CrB-type vanadium monoboride by r2SCAN (VASP) (remark: not checked against measurements) -> ballistic conductance per area (across the (111) plane) 0.531 ×10¹⁵ S/m², ballistic conductance per area (mean over all planes) 0.563 ×10¹⁵ S/m²
a-InZnO (In:Zn = 1:3), O atom (bonded to 1 In and 4 Zn at 2.00 to 2.47 Å), defect-free, melt-quenched sample 3 by r2SCAN with semicore states (remark: such values missed their lab check; a learned potential made the glass) -> quadrupole coupling C_Q of ¹⁷O 1.82 MHz
hydroxyl-terminated wurtzite-type ZnO(10-10) with 3.0 terminal and 3.0 bridged OH per nm² plus 3.0 coadsorbed H2O per nm², band of the scissor of OH2 bonded to Zn (4 modes per cell), 1.3 nm² per periodic cell by rev-vdW-DF2 (remark: not checked against measurements) -> infrared intensity (per cell, field normal to the surface) 2.1 km/mol
α-cristobalite SiO2(101) slab with single (Q3) silanols at a coverage of 4.9 nm⁻², Hf atom (bonded to 4 O, and to O of the surface) of intact adsorbed Hf(OEt)4, coverage 0.61 × 10¹⁴ cm⁻² by PBEsol ΔSCF on r2SCAN+rVV10 geometries (remark: not checked against measurements; at best metastable, as a reacted form is lower; less sure for a transition metal in a compound) -> core-level Hf 4f7/2 binding-energy shift (relative to Hf bonded to 4 O in gaseous Hf(OEt)4) 0.15 eV
elementary step cyclo[CCCH(O)CHCH]* → cyclo[CCCCH(O)CH]* + H* on the Ru(10-15) surface by rev-vdW-DF2 -> C-H distance in the transition state (breaking bond) 1.69 Å, magnitude of the transition state's imaginary frequency (rigid slab) 887 cm-1, net Bader charge on the adsorbate in the transition state -1.56 e, zero-point correction to the forward barrier -0.18 eV
tetragonal titanium trialuminide (TiAl3) (space group I4/mmm, tetragonal), vacancy-assisted Ag migration, replacing aluminum, with an aluminum-site vacancy as its partner by RPBE on r2SCAN geometries (remark: the same calculation in r2SCAN missed its lab check) -> activation energy of diffusion at a fixed vacancy concentration 0.79 eV
InGaZnO4 (space group P2/m), W on In's site, with its cations ordered, on the In site with 6 O neighbours at a mean 2.19 Å, net spin 0 μB at charge +3 and 1 μB at charge +2 by DD-r2SCAN (remark: from an extrapolated curve; such barriers missed their lab check, and real ones can be far lower) -> classical capture barrier from the configuration-coordinate curves (electron capture at charge +3) 0.04 eV
amorphous In-Ga-Zn oxide (In:Ga:Zn = 2:2:1), O atom (bonded to 2 Ga and 1 Zn at 1.84 to 2.02 Å), defect-free, quenched sample 5 by HSE06 on r2SCAN geometries (remark: such values missed their lab check; a learned potential made the glass) -> quadrupole coupling C_Q of ¹⁷O 5.81 MHz
a-InGaO (In:Ga = 3:1), O atom (bonded to 2 In and 1 Ga; 2.90 Å from the defect) at interstitial H (charge +1; as a hydroxyl; nearest metals Ga at 2.5 Å, In at 2.7 Å, Ga at 2.9 Å, Ga at 3.2 Å and In at 3.2 Å) by LAK on r2SCAN geometries (remark: such values missed their lab check; a learned potential made the glass) -> quadrupole coupling C_Q of ¹⁷O 4.59 MHz
La–Ce co-doped polar o-phase Hf0.5Zr0.5O2 (Pca2_1) with La on 12.5% and Ce on 6.25% of cation sites, compensated by vacancies on 3.12% of O sites, 0 GPa, Hf13Zr13La4Ce2O62 quasirandom supercell, single configuration, single domain, 1-axis on the long axis, 3-axis on the polarization vector as defined from cubic fluorite by r2SCAN+rVV10 (remark: the polar phase is strongly distorted) -> clamped-ion piezoelectric constant e33 0.40 C/m², internal-strain part of the piezoelectric constant e33 -1.11 C/m², clamped-ion elastic constant C33 410 GPa
clean TiN (100) facet, reaction HexSH → SH* + C6H13* (HexSH = hexanethiol), in-plane cell area 1.16 nm² by r2SCAN+rVV10 (remark: not checked against measurements) -> reaction energy (from the separated reactants to the adsorbed products) -2.04 eV
Mo(110), with half a layer of O in threefold hollows (2×1), N atom (bonded to 2 H and N, and to Mo of the surface; one of 2 alike) of intact adsorbed N2H4, coverage 0.89 per nm² by r2SCAN+rVV10 -> bond length N-H 1.02 Å, bond length N-N 1.46 Å, bond length N-Mo (to the surface) 2.34 Å, height above the adsorbate-free surface's top heavy atom 1.1 Å
clean Cu(111) surface, reaction Ru(dmbd)(CO)3 → Ru(dmbd)(CO)2* + CO* (Ru(dmbd)(CO)3 = tricarbonyl(2,3-dimethylbutadiene)ruthenium) at a full inhibitor layer of butylphosphonic acid (bound by BuPO3H2 → PC4H10O3* + ½ H2; 5.4 per nm²), less one molecule per cell,, in-plane cell area 1.48 nm² by r2SCAN+rVV10 (remark: not checked against measurements; a higher saddle may lie on the way; the inhibitors move aside, over an unknown barrier; the reference layer relaxed to a lower form; the top may be a constrained point on the way into the layer) -> transition-state energy (relative to the separated reactants) 1.68 eV
ferroelectric orthorhombic hafnium oxide, N dopant on an O site paired with a F dopant on an O site, most favourable atomic arrangement for each defect charge by HSE (remark: not checked against measurements) -> relaxation volume (charge 0) 2.3 Å³, slope of the formation energy with tensile biaxial strain in the (001) plane (charge 0) -25 meV/%, slope of the formation energy with tensile strain under uniaxial stress along [100] (charge 0) 1 meV/%
wurtzite AlN containing 16.7 at.% lutetium relative to total cations, (0001) growth plane, -1% biaxial strain, one quasi-random Al40Lu8N48 simulation cell, free of domain walls by r²SCAN (remark: not checked against measurements) -> elastic constant C11 346 GPa, elastic constant C12 149 GPa, elastic constant C13 123 GPa, elastic constant C33 313 GPa, elastic constant C44 98 GPa
diamond cubic silicon (space group Fd-3m, cubic), Zn substitutional paired with a Sb substitutional, charge 0, spin 1/2, about Cs symmetry, nucleus: Si with 3 Si at 2.33 to 2.36 Å and 1 Zn at 2.40 Å, with the most spin, mean of 2 alike by PBEsol on HSE06 geometries (remark: probably depends on the cell's size) -> net spin on the atom (in its Voronoi cell) 0.104 electrons
gas-phase reaction LaBr → La + Br by ωB97M(2)//PBE0-D3(BJ) (remark: not checked against measurements; a ground state's spin is unsure; spin-orbit coupling is treated only roughly) -> bond dissociation enthalpy at 298 K 432.2 kJ/mol
solid Ti(C13H15)(C7H7) (C13H15 has SMILES CC(C)(C)[c-]1ccc2ccccc21, C7H7 has SMILES C1=CC=C[CH-]C=C1), hypothetical molecular crystal, P21/c, primitive cell containing 4 f.u., structure prototype: the Zr analog by r2SCAN-D4//rev-vdW-DF2 (remark: the same calculation in rev-vdW-DF2 missed its lab check on differences between like compounds) -> static sublimation energy (no vibrations) 115.5 kJ/mol, sublimation enthalpy at 298 K (estimated as the static energy minus 2RT) 110.5 kJ/mol, D4 dispersion part of the static sublimation energy 73.4 kJ/mol
hexagonal Al3Ir (space group P6_3/mmc, hexagonal), DFT-r2SCAN optimised crystal structure by PBEsol + Boltzmann transport with a constant mean free path (remark: not checked against measurements) -> transverse orbital magnetoresistance Δρ/ρ (averaged over three axes, with field times mean free path at 100 T nm) 0.55 %, transverse orbital magnetoresistance Δρ/ρ (averaged over three axes, with field times mean free path at 1000 T nm) 19 %, longitudinal orbital magnetoresistance Δρ/ρ (averaged over three axes, with field times mean free path at 100 T nm) 0.11 %, longitudinal orbital magnetoresistance Δρ/ρ (averaged over three axes, with field times mean free path at 1000 T nm) 4.2 %
gaseous Ir(CO)(PMe3), name: carbonyl(trimethylphosphine)iridium by ωB97X-D3(BJ) -> Hirshfeld charge on the Ir atom -0.23 e, Hirshfeld charge on the carbonyl ligand -0.06 e, Hirshfeld charge on the trimethylphosphine ligand 0.29 e, Hirshfeld spin population on the Ir atom 1.02, Hirshfeld spin population on the carbonyl ligand -0.03, Hirshfeld spin population on the trimethylphosphine ligand 0.01
orthorhombic barium monosilicide (BaSi) (space group Cmcm, orthorhombic), relaxed using the r2SCAN functional, c the shortest axis and b the longest by r2SCAN with spin–orbit coupling + Boltzmann transport with a constant relaxation time (remark: the same calculation in r2SCAN missed its lab check on Hall coefficients for a constant mean free path; the mean Hall coefficient's sign depends on the scattering that is assumed; so anisotropic that a polycrystal's value can lie far from the mean) -> ordinary weak-field Hall coefficient at 295 K (negative if electron-like) (field along a) -39.2 ×10⁻¹⁰ m³/C, ordinary weak-field Hall coefficient at 295 K (negative if electron-like) (field along b) 115 ×10⁻¹⁰ m³/C, ordinary weak-field Hall coefficient at 295 K (negative if electron-like) (field along c) -14.6 ×10⁻¹⁰ m³/C, ordinary weak-field Hall coefficient at 295 K (negative if electron-like) (averaged over directions) 20.5 ×10⁻¹⁰ m³/C
amorphous Si3N4 with 4.3 NH2 and 4.3 NH per nm², surface Si atom (bonded to 4 N, and to F of the adsorbate; 1.8 Å below the adsorbate-free surface's top heavy atom) beside reacted XeF2 (split into Xe (with no bond to the surface) and 2 × F (on Si)), coverage 0.86 per nm² by r2SCAN on r2SCAN+rVV10 geometries (remark: one small patch, and a learned potential made the glass; the surface is metastable, as it has a lower form; other products may be lower) -> Bader charge of Si (ground state) 3.11 e, Bader charge of Si (with the core hole, counting its charge) 3.01 e
adsorbed CCHCH2CCCHCHC on Rh(211) by optB88-vdW//rev-vdW-DF2 (remark: the same calculation in rev-vdW-DF2 missed its lab check) -> formation energy (against CH4(g) and H2(g)) 7.53 eV
Mg-Si co-doped wurtzite AlN with 12.5% Mg and 12.5% Si on the cation sites, no applied stress, one SQS realization with cell contents Al36Mg6Si6N48, uniformly poled (one domain) by r²SCAN (remark: the same calculation in r2SCAN+rVV10 missed its lab check) -> piezoelectric constant d33 5.3 pm/V, piezoelectric constant d31 -2.2 pm/V, piezoelectric constant d15 -2.6 pm/V, piezoelectric constant d33,f of a clamped film (along c) 4.05 pm/V